Simulation summary

compound & space group & system & theory & remark & substitution energy [eV] \\
\hline
orthorhombic CuPS & Pnma & C incorporated on the P sublattice, substitution level 1/8 & LDA & doubtful: it includes the strain energy of another functional's geometry & 2.31 \\
wurtz-stannite MgCu2SiSe4 & - & Cd incorporated on the Si sublattice, substitution level 1/4 & r2SCAN+SOC & doubtful: it includes the strain energy of another functional's geometry & 0.88 \\
Mg2Hg2ZnS5 & Cm & As substituting for S (next to 2 Hg, 1 Mg and 1 Zn), 1 in 15 & vdW-DF3-opt1 & doubtful: it includes the strain energy of another functional's geometry & 2.28 \\
tetragonal palladium nickel germanide PdNiGe & P4/nmm & Mn incorporated on the Ni sublattice, substitution level 1/8 & GGA-PBEsol & - & 1.10 \\